Computed values

crystal & symmetry & theory & volume [Å³/atom] \\
\hline
YAu5 & P4/mmm & HSE06 & 19 \\
CaZn3In & I4mm & PBEsol & 20 \\